[HSE06 ΔSCF on r2SCAN geometries] amorphous InGaZnO4 (cooled at 270 K/ps), Ga atom (with a share of the trapped electrons; neighbours O at 1.86, 1.93 and 1.97 Å; nearest metal In at 2.60 Å; 2.41 Å from the defect) at an O vacancy holding one H (charge -1; as H on metal; the missing O was bonded to 1 In, 1 Ga and 2 Zn; nearest metals Ga at 1.9 Å, Zn at 2.1 Å, In at 2.3 Å, Ga at 2.4 Å and Zn at 2.5 Å) (remark: not checked against measurements; a learned potential made the glass; metals trap two of the electrons, and in HSE06 such forms are almost never as stable as charge +1; without the cell's charged background, about 0.2 eV higher per unit of positive charge): Ga 2p BE shift vs. mean Ga BE of the defect-free film = -0.82 eV